DFT results

## aluminum substituting for indium together with added hydrogen near the amorphous Al2O3/amorphous In3GaZn2O8 interface, 6.6 Å from interface 1 on the amorphous In3GaZn2O8 side
DFT (r2SCAN) results
remark: one site in one model; not checked against measurements
binding energy (positive if bound) relative to interstitial H 5.3 Å into the amorphous In3GaZn2O8 (Fermi level at the VBM of amorphous In3GaZn2O8): -0.25 eV
binding energy (positive if bound) relative to interstitial H 5.3 Å into the amorphous In3GaZn2O8 (Fermi level at mid-gap of amorphous In3GaZn2O8): -0.25 eV
binding energy (positive if bound) relative to interstitial H 5.3 Å into the amorphous In3GaZn2O8 (Fermi level at the CBM of amorphous In3GaZn2O8): -0.25 eV